compound	space group	case	functional	result
MnB	Cmcm	(130)-oriented surface	r²SCAN	WF 4.44 eV
TcMo7	Im-3m	-	r²SCAN	elastic shear modulus 130 GPa; elastic modulus 338 GPa
Sc4PdZn3	P4/mmm	(103) surface	r²SCAN	surface energy 1.53 J m-2
Ga2GeTe	I-42d	-	DD-r2SCANH with spin-orbit coupling	calculated band-gap energy 0.91 eV
In3LaS6	P21/m	-	DD-r2SCANH with spin-orbit coupling	DD-r2SCANH minimum direct gap minus fundamental gap 0.04 eV
defect chalcopyrite Ga2ZnS4	I-4	-	r2SCAN with independent particles and HSE06's gap, at long wavelengths	static birefringence Δn (IPA) 0.001; static refractive index in the independent-particle approximation 2.36
GaAgTeSe	I212121	-	HSE06	calculated band-gap energy 1.33 eV
MoBa3O6	P21/c	-	r²SCAN	net magnetization 0.00 μB per atom
LiCaP	Pnma	(201) surface	r2SCAN+U	surface energy 0.99 J m-2
Ta2HfC2	Immm	-	r²SCAN	ρ 13.70 g cm⁻³; energy above the convex hull of competing phases 87 meV per atom; cohesive energy 8.26 eV per atom; electronic density of states at the Fermi level N(E_F) 0.28 per eV per atom
Mo5Ge3	I4/mcm	-	r²SCAN	B_0 231 GPa
Ga2SiTe	P-4m2	(001) surface	r²SCAN	surface energy 0.66 J m-2